Simulation summary

band alignment (HSE06, as a correction to r²SCAN+rVV10) run on MgSeO4(112) surface [Cmcm, orthorhombic] (remark: about 0.3 eV less on a face of like energy) finished: Ev(CdTe) − Ev (HSE06, lowest-energy facet) = 3.81 eV